{"formula": "H₂FeO₂", "case": "2D slab, biaxial in-plane strain ε = -0.5%", "xc": "HSE06 hybrid DFT", "theoretical energy band gap [eV]": 1.4}
{"formula": "ordered WS₀.₇₅Se₁.₂₅", "sg": "P3m1", "case": "+2% (0001) biaxial strain", "xc": "HSE06@PBE", "theoretical energy band gap [eV]": 0.9}